With r2SCAN meta-GGA, we obtain for the recoil ejection of MoCl from the surface of initially bare Mo(100), then modified (added Cl: 5.1 per nm²) (kick along the outward normal to the group MoCl as a whole with ligands that it shared with its neighbours, which has 9 Mo-Mo and 1 Cl-Mo bonds to the surface and whose Mo lies 2.12 Å below the highest atom, 0.79 nm² cell at 0 K) (remark: this method missed its lab check on differences between elements' cohesive energies) a ΔE for removal of neutral MoCl to infinity (all atoms frozen) of 7.53 eV.
With RPBE on r²SCAN geometries, we obtain for the recoil ejection of SiH from the surface of β-Si₃N₄(0001) with 6.0 Si–H bonds and 6.0 NH groups per nm² (kick along the outward normal to the group SiH as a whole, which has 3 Si-N bonds to the surface and whose Si lies 1.16 Å below the highest atom, 1.50 nm² cell at 0 K) (remark: not checked against measurements) a ΔE for removal of neutral SiH to infinity (all atoms frozen) of 12.06 eV.
With r²SCAN+rVV10 on r²SCAN geometries, we obtain for the recoil ejection of SiI from the surface of Si(111):H (1 H per top Si) after H → I exchange at 2.6 sites/nm² (kick along the outward normal to the group SiI as a whole, which has 3 Si-Si bonds to the surface and whose Si lies 2.48 Å below the highest atom, 1.15 nm² cell at 0 K) (remark: the same calculation in r2SCAN missed its lab check on differences between elements' cohesive energies) a ΔE for removal of neutral SiI to infinity (all atoms frozen) of 6.62 eV.
With RPBE on r²SCAN geometries, we obtain for the recoil ejection of F from the surface of initially bare cubic TaN(100), then modified (added F: 5.2 per nm²) (kick along the outward normal to the F atom, which has 1 F-Ta bond to the surface and is outermost, 0.77 nm² cell at 0 K) (remark: not checked against measurements) a single-point removal energy of neutral F with no geometry optimization of 5.62 eV.
Calculations on the recoil ejection of Hf from the surface of unterminated amorphous HfO₂ (kick along the outward normal to the Hf atom, which has 5 Hf-O bonds to the surface and lies 1.85 Å below the highest atom, 1.19 nm² cell at 0 K) with PBEsol on r²SCAN geometries (remark: not checked against measurements; a learned potential made the glass) yield a single-point removal energy of neutral Hf with no geometry optimization of 23.52 eV.
Calculations on the recoil ejection of Cu from the surface of initially bare Cu(111), then modified (added O: 9.1 per nm²) (kick along the outward normal to the Cu atom, which has 6 Cu-Cu and 2 Cu-O bonds to the surface and lies 0.75 Å below the highest atom, 0.66 nm² cell at 0 K) with r2SCAN meta-GGA (remark: this method missed its lab check on differences between elements' cohesive energies) yield a single-point removal energy of neutral Cu with no geometry optimization of 5.61 eV.
Calculations on the recoil ejection of SiO from the surface of Si0.5Ge0.5(100)-(2×1), with one H on each dimer atom, then modified (added O: 6.5 per nm²) (kick along the outward normal to the group SiO as a whole with ligands that it shared with its neighbours, which has 2 Si-Si, 1 Si-Ge and 1 O-Si bonds to the surface and whose Si lies 3.56 Å below the highest atom, 1.22 nm² cell at 0 K) with RPBE on r²SCAN geometries (remark: not checked against measurements) yield a ΔE for removal of neutral SiO to infinity (all atoms frozen) of 6.42 eV.
Calculations on the recoil ejection of Si from the surface of amorphous SiO₂ bearing OH, in a rearranged configuration (kick along the outward normal to the Si atom and not to its ligands, which has 4 Si-O bonds to the surface or its ligands and lies 2.57 Å below the highest atom, 1.45 nm² cell at 0 K) with r²SCAN+rVV10 on r²SCAN geometries (remark: not checked against measurements; a learned potential made the glass) yield a single-point removal energy of neutral Si with no geometry optimization of 21.20 eV.
Calculations on the recoil ejection of F from the surface of fluorinated wurtzite ZnO(0001), with 5.6 bridging F per nm² (kick along the outward normal to the F atom, which has 3 F-Zn bonds to the surface and lies 0.01 Å below the highest atom, 1.08 nm² cell at 0 K) with r2SCAN meta-GGA (remark: not checked against measurements; not converged with the k-mesh) yield a single-point removal energy of neutral F with no geometry optimization of 5.42 eV.
Calculations on the recoil ejection of AlCl from the surface of α-Al₂O₃(0001), initially bare, with O replaced by 2 Cl at 2.9 per nm² (kick along the outward normal to the group fragment of 1 Al and 1 Cl as a whole with ligands that it shared with its neighbours, which has 3 Al-O and 1 Cl-Al bonds to the surface and whose Al lies 2.31 Å below the highest atom, 1.37 nm² cell at 0 K) with r²SCAN+rVV10 on r²SCAN geometries (remark: not checked against measurements) yield a frozen-atom removal energy (to take neutral fragment of 1 Al and 1 Cl far away with every atom frozen) of 12.28 eV.
With r2SCAN meta-GGA, we obtain for the recoil ejection of GaF from the surface of amorphous InGaZnO₄ bearing OH, reconstructed and then loaded with 0.9 HF per square nanometre (kick along the outward normal to the group GaF as a whole, which has 4 Ga-O bonds to the surface and whose Ga lies 1.70 Å below the highest atom, 1.16 nm² cell at 0 K) (remark: not checked against measurements; a learned potential made the glass) a ΔE for removal of neutral GaF to infinity (all atoms frozen) of 8.63 eV.
With PBEsol on r²SCAN geometries, we obtain for the recoil ejection of O from the surface of (110)-oriented aluminum with 2.2 × 10¹⁴ oxygen atoms/cm² added to its bare surface (kick along the outward normal to the O atom, which has 3 O-Al bonds to the surface and is outermost, 0.90 nm² cell at 0 K) (remark: the same calculation in r2SCAN missed its lab check on differences between elements' cohesive energies) a single-point removal energy of neutral O with no geometry optimization of 7.73 eV.
With r²SCAN+rVV10 on r²SCAN geometries, we obtain for the recoil ejection of F from the surface of (100) surface of TiN, initially bare, where 5.6 N per nm² are each replaced by 3 F (kick along the outward normal to the F atom, which has 3 F-Ti bonds to the surface and lies 2.81 Å below the highest atom, 0.71 nm² cell at 0 K) (remark: not checked against measurements) a single-point removal energy of neutral F with no geometry optimization of 6.81 eV.